| Compound | Symmetry | System | Theory | Remark | Result |
|---|---|---|---|---|---|
| Sc(cyclo[CCHCHCHCH]) adsorbed on Al/Sc-terminated Al3Sc(111) precovered with 6.9 Sc per nm² | - | 1.16 nm² cell | rev-vdW-DF2 | - | d(Sc_ads–Al_surf), shortest 2.77 Å; d$_{min}$(Sc_ads-Sc_surf) 3.20 Å; d(C_ads–Sc_surf), shortest 2.30 Å; d$_{max}$(Sc-C) within the adsorbate 2.61 Å; maximum C–C bond distance in the adsorbate 1.46 Å |
| SiH$_3$SiH$_2$_ad on the NiSi(111) facet terminated by both Ni and Si and already bearing CH$_2$CHCH$_2$ at a surface density of 1.7 nm⁻² | - | 1.16 nm² cell | rev-vdW-DF2 | this method missed its lab check on clean surfaces | formation energy with SiH$_4$(g) and H$_2$(g) as reference states -0.98 eV; change in adsorbate binding energy from the clean surface (positive = weakened, negative = strengthened) 0.01 eV |
| vacant O site near the boundary between non-crystalline La$_2$O$_3$ and non-crystalline HfO$_2$ | - | 5.8 Å into the amorphous La2O3 from interface 2, at a site bonded to 4 La, Fermi level at the VBM of amorphous La2O3, against O2 molecules | HSE06 hybrid DFT | one site in one model; not converged with the cell's size; not checked against measurements | defect formation energy in charge state +1 2.42 eV |
| ferroelectric orthorhombic hafnium oxide | - | (V$_{\mathrm{O}}$–C$_{\mathrm{O}}$) defect complex, charge +3, spin 1/2, on the O site with 3 Hf at a mean 2.10 Å and the O site with 4 Hf at a mean 2.18 Å, about C1 symmetry, nucleus: O with 1 C at 1.40 Å and 3 Hf at 2.07 to 2.61 Å, 1.4 Å from the atom with the most spin | HSE06 hybrid DFT | the electron may be partly the host's own | isotropic ¹⁷O hyperfine constant A$_{iso}$ -12.3 MHz; ¹⁷O dipolar hyperfine coupling T (A∥ = a$_{iso}$ + 2T) -18.3 MHz; ¹⁷O quadrupole coupling constant -7.10 MHz; η 0.25; spin density integrated over the atom's Voronoi cell 0.105 electrons; atomic s spin population ρ$_s$ (PAW sphere) 0.002 electrons |
| O vacancy with added F near the interface of nitrided SiO2 on the polar faces of 4H-SiC | - | 0.9 Å into the amorphous SiO2 from interface 1, the Si face, (0001), of 4H-SiC against nitrided SiO2 | HISS | one site in one model; not checked against measurements | passivation energy E$_{pass}$ vs. F$_2$ molecules at E$_F$ = E$_v$ + E$_g$/2 of 4H-SiC (exothermic if negative) -4.78 eV; ΔE$_{pass}$ for HF → 1/2 H$_2$ passivation (exothermic < 0), E$_F$ at midgap of 4H-SiC -1.74 eV |
| BN | F-43m | Co on B's site, charge +1, spin 1/2, about Cs symmetry, nucleus: N with 3 B at 1.56 to 1.57 Å and 1 Co at 1.75 Å, 1.75 Å from the atom with the most spin, mean of 2 alike | DD-PBE0 on HSE06 geometries | - | isotropic ¹⁴N hfcc -2.92 MHz; ¹⁴N anisotropic hyperfine constant b (A∥ = a + 2b) -3.35 MHz; ¹⁴N nuclear quadrupole coupling constant 2.08 MHz; spin density integrated over the atom's Voronoi cell -0.040 electrons |
| unsupported 6-cation-layer ZrO$_2$ (001) slab cleaved from the antipolar Pbca phase | - | indexed on a 10.1 × 5.3 × 5.1 Å cell, with 2 HF taken up on each face per 53 Å² cell | one-shot HSE06 on r²SCAN+rVV10 orbitals and geometries | not checked against measurements; the bare film is only metastable; sensitive to the arrangement of H | ionization energy shift with respect to the bare film (referenced to the bulk band edge, average of both faces) 0.12 eV |
| the reaction CH2CH* → C2H2* + H* on Al-terminated NiAl(100) | - | - | rev-vdW-DF2 | not checked against measurements | reaction energy with each species adsorbed separately -0.32 eV |
| interstitial hydrogen close to the interface of SiO$_2$ with the (001) face of silicon (model 2) | - | 1.1 Å into the Si from interface 1, bonded to 2 Si at charge +1, bonded to 1 Si at charge -1 | TASK | one site in one model; includes a wider rearrangement of the stack; its depth differs with its charge; the same calculation in HSE06 missed its lab check | E$_t$ − E$_v$ (+1/-1), Si 0.61 eV |
| IGZO (InGaZnO$_4$) | P2/m, monoclinic | (N$_{\mathrm{O}}$–Li$_{\mathrm{Zn}}$) defect complex, with its cations ordered, on the O site with 2 Ga + 2 Zn neighbours at a mean 1.99 Å, net spin 1 μB at charge +3 and 2 μB at charge +2, in a metastable form at charge +2 | DD-r²SCAN | one charge is never the lowest (negative U) | (3+/2+) CTL above the VBM 3.02 eV; (3+/2+) CTL below the CBM 1.06 eV |
| Zr–O bond-breaking reaction between HF$_2$⁻ and ZrF$_3$-OSi(OH)$_3$ (zirconium silicate in the cluster approximation) under aqueous conditions | - | 3 further explicit waters, etchant at 1 mol/L, a path on which the metal first binds the new group | ωB97M-V/SMD//B3LYP-D4 | this method missed its lab check; includes the metal's uptake of water; the metal may hold too few waters; forms with a further bridge, which can be much lower, were left out | ΔG(TS4) vs. separated reactants (Zr–O cleavage, 25 °C) -96.0 kJ/mol; relative free energy of the product complex (PC) at 25 °C, with the sum of the isolated reactants set to zero -131.1 kJ/mol |
| pristine In$_{0.5}$Ga$_{0.5}$As(110) | - | etch step *AsH + HCl(g) → Cl (on 1 In) + *AsH-H (HCl splitting its H-Cl bond; once the site has reacted with 1 HCl), 1.46 nm² cell | RPBE//r²SCAN+rVV10 | not checked against measurements; the alloy is an ordered stand-in | reactant adsorption energy (negative if bound) -0.23 eV; reaction energy from separated reactants to product 0.03 eV |